Calculated properties

With DFT (PBEsol), we obtain for the band of the scissor of CH2 bonded to C and S (one mode per cell) at the reacting site after the step OH* + EtSH → SEt* + H2O on (-111) facet of monoclinic HfO2 hydroxylated to 2.3 terminal and 2.3 bridging OH sites per nm² (1.3 nm² cell) (remark: not checked against measurements; the product may have lower forms) an out-of-plane IR intensity per cell of 0.0 km/mol.
Calculations on the reaction N-H* + N-InMe2* → (N)2InMe* + CH4 (later ligand exchange; following N-H* + InMe3 → N-InMe2* + CH4; the grafted In is bonded to one N and two NH2 of the surface) on (0001) surface of β-Si3N4 covered with NH2 (6.0 nm⁻²) and NH (6.0 nm⁻²) (1.50 nm² cell) with r²SCAN+rVV10 yield a highest occupied level of the slab relative to the vacuum level after the reaction and removal of any gaseous product of -4.31 eV, a vacuum-referenced LUMO level of the slab after the step and desorption of any gaseous product of -0.79 eV and a Δμz per cell (z outward, surface after the step minus surface before, any gaseous product removed) of 0.27 e Å.
Calculations on the reaction Pt(CH3)2(CO)2* → Pt(CH3)(CO)2* + CH3* on Si-terminated PtSi(011) (axes b < a < c) precovered with 5.7 Cl per nm² (1.58 nm² cell) with RPBE//rev-vdW-DF2 yield an apparent activation barrier, referenced to the gas-phase reactant of 3.52 eV.
Calculations on an O atom (bonded to 3 Ga; 2.80 Å from the defect) at an O vacancy (charge +2; the missing O was bonded to 3 Ga; nearest metals Ga at 2.0 Å, Ga at 2.1 Å, Ga at 2.7 Å, Ga at 2.7 Å and Zn at 3.2 Å) in amorphous gallium zinc oxide with an atomic Ga:Zn ratio of 5:1 with LAK on r²SCAN geometries (remark: such values missed their lab check; a learned potential made the glass) yield a ¹⁷O C_Q of 5.86 MHz.
With rev-vdW-DF2//r²SCAN+rVV10, we obtain for the reaction La* + 3 Cl* + 2 CF3COOH(g) → La vacancy + LaCl(CF3COO)2(g) + 2 HCl(g) at a top La atom (originally bonded to 8 Cl) on LaCl3 (10-10) surface (1.96 nm² cell) (remark: r2SCAN+rVV10 missed its lab check on which materials etch) a ΔE_overall per atom removed of 4.06 eV.
Calculations on a Ru substitutional on Ge in cristobalite-like germanium(IV) selenide (space group I-42d, no. 122) with r²SCAN+rVV10 with HSE06 band edges (remark: less sure for a partly filled d or f shell) yield a (+/0) defect level above the top of the valence band of 0.67 eV and a (+/0) defect level below the bottom of the conduction band of 1.71 eV.
Calculations on an O atom (bonded to 2 Ga and 2 Zn; 2.87 Å from the defect) at an O vacancy (charge +2; the missing O was bonded to 3 Ga; nearest metals Ga at 2.3 Å, Ga at 2.4 Å, Ga at 2.7 Å, Zn at 2.9 Å and Ga at 3.1 Å) in amorphous Ga-Zn oxide (Ga:Zn = 2:1) with DFT (r2SCAN) (remark: not checked against measurements; a learned potential made the glass; includes a lasting rearrangement of the glass; without the cell's charged background, about 0.2 eV higher per unit of positive charge; with the core hole its sign may differ) yield an O 1s binding energy shift without final-state effects, relative to the O average in the defect-free film of 0.43 eV and an O 1s binding energy shift without final-state effects, relative to the same atom in the absence of the defect of 0.16 eV.
Calculations on CHCHN* → C2H2* + N* on Co/Si-terminated CoSi2(110) with r²SCAN+rVV10//rev-vdW-DF2 (remark: the same calculation in rev-vdW-DF2 missed its lab check) yield a forward barrier Ea,fwd, referenced to the adsorbed reactant of 1.36 eV.